compound & space group & method & remark & result \\
\hline
monoclinic K₆AuH₂F₃ & C2/m & r2SCAN & - & me* 0.61 m₀ \\
tetragonal ScCo₂RhB & P4/mmm & r2SCAN & - & density of electronic states at εF 0.31 per eV per atom \\
Cs3Na2AgF9 & P-3m1 & r2SCAN & - & mean Bader charge on cesium atoms 0.92 e; mean Bader charge on sodium atoms 0.90 e; mean Bader charge on silver atoms 1.70 e; mean Bader charge on fluorine atoms -0.70 e \\
Ba2Pt2InSn3 & Cm & r2SCAN & - & In 5p orbital occupancy per atom 2.3; band center ε_5p − EF of occupied In states -2.79 eV; Sn 5s orbital occupancy per atom 1.6; band center ε_5s − EF of occupied Sn states -7.30 eV; Sn 5p orbital occupancy per atom 3.0; band center ε_5p − EF of occupied Sn states -2.87 eV \\
tetragonal Ni₅ZnAl₄ & P4/mmm & r2SCAN & - & average volume of nickel atoms by Bader partitioning 16.6 Å^3; average volume of zinc atoms by Bader partitioning 11.4 Å^3; average volume of aluminum atoms by Bader partitioning 5.7 Å^3 \\
monoclinic TaWO₅ & C2/c & HSE06 & - & size of the largest magnetic moment inside any tungsten atomic sphere 0.40 μB \\
monoclinic Mg₂MnTi₂S₆ & C2/m & r2SCAN & - & cell volume per atom 18.1 Å3/atom \\
BaAg4Ge & Cmcm & r2SCAN & - & 400–700 nm absorption cross section per volume of a sphere in water in the small-particle limit 23 μm²/μm³; 700–1350 nm absorption cross section per volume of a sphere in water in the small-particle limit 5.1 μm²/μm³ \\
tetragonal Hf₂AgAu & P4mm & r2SCAN & - & DOS at EF with SOC 0.49 per eV per atom \\
monoclinic InGaSnO₅ & P2/m & r2SCAN & - & elastic shear modulus 64.5 GPa; E-modulus 170 GPa; Poisson's ratio 0.32; D_calc 6.20 g/cm³; hydrostatic bulk modulus 151 GPa; elastic anisotropy index Aᵁ 0.73 \\
tetragonal LaPd₅Au₂ & I4/mmm & r2SCAN & metallic, and in good metals electrons carry most of the heat & K/G 3.79; longitudinal elastic wave velocity (vl) 3.79 km/s; transverse acoustic velocity 1.67 km/s; vm 1.89 km/s; θ_Debye 217 K; minimum lattice contribution to the thermal conductivity 0.59 W/(m·K) \\
cubic LaAu₄In & F4̄3m & r2SCAN & - & DOS at EF with SOC 0.17 per eV per atom \\
hexagonal Ti₄InAsN₂ & P6̄m2 & r2SCAN & - & interband part of Im ε(ω) at a photon energy of 3 eV 14; interband part of Im ε(ω) at a photon energy of 5 eV 9.2 \\
trigonal Cs₃Mg₂CdCl₉ & P3̄m1 & r²SCAN+SOC & - & r2SCAN gap with SOC 3.90 eV \\
cubic ScCoCuAl & F4̄3m & r2SCAN & - & cell volume per atom 14.3 Å3/atom \\
Mg2PtCu & Fm-3m & r2SCAN & metallic, and in good metals electrons carry most of the heat & electronic thermal conductivity from the Wiedemann–Franz law at 300 K 130 W/(m·K); K/G 2.85; longitudinal elastic wave velocity (vl) 4.30 km/s; transverse acoustic velocity 2.10 km/s; vm 2.36 km/s; θ_Debye 283 K; minimum lattice contribution to the thermal conductivity 0.77 W/(m·K) \\
rhombohedral KCd₄SbP₂ & R3̄m & r²SCAN+rVV10 & - & formation energy -0.27 eV per atom \\
tetragonal Pt₂Ag₂B & P4/mbm & r2SCAN & - & formation energy -0.19 eV per atom \\
monoclinic KFeAsF₆ & C2 & r²SCAN+U & - & ΔE to next VB (same spin) 1.68 eV; magnitude of the VBM offset between spin channels 1.32 eV \\
triclinic C₁₀H₁₄Cl₂N₈O₃ & P1̄ & HSE06 & - & theoretical min. direct gap 4.69 eV; theoretical band gap including spin-orbit coupling 4.67 eV \\
Ba2SrThSe7 & Imm2 & r²SCAN+rVV10 & - & convex hull distance ΔE_hull 21 meV per atom; cohesive energy (E_coh) 4.77 eV per atom; D_calc 5.67 g/cm³; SOC-corrected formation energy -1.891 eV per atom \\
Ni12Pt2Ge7 & P-6 & r2SCAN & - & density of electronic states at εF 0.36 per eV per atom \\
trigonal Y₂Ir₁₂Si₇ & P3̄ & r2SCAN & - & first-neighbor distance r(Ir–Si) 2.37 Å; first-neighbor distance r(Y–Si) 3.05 Å \\
triclinic NiTeO₂ & P1 & r²SCAN+U & - & me* 4.20 m₀ \\